crystal, symmetry, method, (ρλ)_max (worst transport axis) [×10⁻¹⁶ Ω m²]
V4W4Cr, I4/mmm, r2SCAN, 8.21
BaCa4Au2, "P21/m, No. 11", r2SCAN, 31.7